Simulation summary

compound, space group, case, functional, remark, result
5-atom Al nucleus on a Pt(111) substrate, -, "lowest form found, unreacted with the surface", r²SCAN+rVV10, this method missed its lab check; the program warned about an electronic state, "energy per atom to break the cluster up completely into isolated adatoms on the surface -0.14 eV; formation energy per atom with respect to bulk metal -1.40 eV; E_bind per atom, free-atom reference (positive = stable) 5.14 eV; energy to split into supported clusters of 3 and 2 atoms -0.31 eV"
"initially bare NiSi(010) surface (Pnma, shortest axis b) at an adsorbed F coverage of 3.5 nm⁻²", -, "reaction F(g) → F(surface), 1.13 nm² cell", r²SCAN+rVV10, not checked against measurements; the starting surface has a lower form, average reaction energy from zero to this coverage -5.53 eV
bare Cu(111) surface, -, "inhibitor layer of 1,2,4-triazole (bound by triazole → C2H2N3* + ½ H2), 1.48 nm² cell", optB88-vdW//r²SCAN+rVV10, r2SCAN+rVV10 missed its lab check on layers' densities and losses, reaction energy per molecule for raising the grafting density from 0 to 0.7 nm⁻² -0.74 eV; reaction energy per molecule for raising the grafting density from 0.7 to 1.3 nm⁻² -0.80 eV; reaction energy per molecule for raising the grafting density from 1.3 to 2 nm⁻² -0.82 eV; reaction energy per molecule for raising the grafting density from 2 to 2.7 nm⁻² -0.81 eV; reaction energy per molecule for raising the grafting density from 2.7 to 3.4 nm⁻² -0.82 eV; reaction energy per molecule for raising the grafting density from 3.4 to 4 nm⁻² -0.88 eV
"amorphous multicomponent oxide with In, Ga and Zn cations in a mole ratio of 4:2:3", -, "O atom (bonded to 2 In and 1 Ga at 1.81 to 2.24 Å), defect-free, quenched sample 4", r2SCAN meta-GGA, such values missed their lab check; a learned potential made the glass, ¹⁷O quadrupolar coupling constant C_Q 4.60 MHz; quadrupolar asymmetry parameter ηQ 0.68
SnCl₄ adsorbate on a substrate-free MoS₂ monolayer, -, "coverage 0.72 per nm², intact", rev-vdW-DF2//r²SCAN+rVV10, not checked against measurements, Ead (negative values indicate attraction to the surface) -0.41 eV
pristine Ru(0001), -, "S atom (in C6H5S; bonded to C, and to 2 Ru of the surface) of reacted PhSH (split into C6H5S (on Ru) and H (on Ru)), coverage 0.99 per nm²", RPBE ΔSCF on r²SCAN+rVV10 geometries, not checked against measurements; other products may be lower, "core-level S 2p3/2 binding-energy shift (relative to S bonded to H and C in gaseous PhSH, after adding the adsorbate-free surface's work function) -2.03 eV"
"aminated monoclinic HfO2(001), with 3.8 bridging NH2 and 3.8 bridging OH per nm²", -, "etch step *Hf + *OH + HI(g) → *Hf-I + H2O(g) (HI turning OH into H2O), 1.06 nm² cell", ωB97M-V//r²SCAN+rVV10, "not checked against measurements; the surface is metastable, as it has a lower form", "activation energy Ea, referenced to the adsorbed state 0.28 eV; TS energy relative to separated reactants -0.03 eV"
a free-standing (100) film of 6 cation layers cut from β (C2/m) Ga2O3, -, "indexed on a 12.2 × 3.0 × 5.8 Å cell, 2×1 cell, with 1 × (3 O replaced by 2 N) on each face per 35 Å² cell", LDA on r²SCAN+rVV10 geometries, not checked against measurements, "E_surf (mean of both faces, relative to the crystal and free NH3 and H2O at 0 K) 2.77 J/m^2; energy relative to the bulk β (C2/m) phase and free NH3 and H2O at 0 K 508.8 meV per cation; substitution energy relative to the bare film per 3 O replaced with 2 N, with NH₃ as reactant and H₂O as product (negative if favourable) 4.397 eV; magnitude of the vacuum-level offset between the two faces 0.00 eV"
TiAl₃, "I4/mmm, tetragonal", "bound Cl–vacancy pair, with the vacancy on the Al site,, the lowest of the inequivalent Al sites, Cl next to 4 Ti and 8 Al", PBEsol on rescaled r²SCAN geometries, not checked against measurements, "Eb of interstitial Cl to the vacancy (no ZPE, Eb > 0 for attraction) 4.82 eV; trapping energy of interstitial chlorine at the vacancy (positive if trapping is favourable, including r2SCAN zero-point energy) 4.84 eV"
RuAl, "Pm3̄m, cubic", point defect Pᵢ, DFT (PBEsol), not checked against measurements; a host atom left its site as it relaxed; may not be converged with the cell's size, "formation energy relative to the most stable P site in the extreme Ru-rich limit, where a native defect has zero formation energy 4.79 eV; formation energy relative to the most stable P site in the extreme Al-rich limit, where a native defect has zero formation energy 3.65 eV; defect formation energy relative to the lowest-energy P site, with chemical potentials halfway between their extremes 4.22 eV"
reaction Al(acac)I2* → AlI2* + acac* on Al-terminated θ-CuAl2(001), -, acac: acetylacetonate, optB88-vdW//rev-vdW-DF2, the same calculation in rev-vdW-DF2 missed its lab check; DFT didn't follow the whole path, transition-state energy referenced to the vapor-phase reactant -1.44 eV
bare (110) face of NiAl, -, "intact adsorbed N2O, coverage 1.08 per nm²", r²SCAN on r²SCAN+rVV10 geometries, "at best metastable, as a reacted form is lower", Φ (with adsorbate) 5.21 eV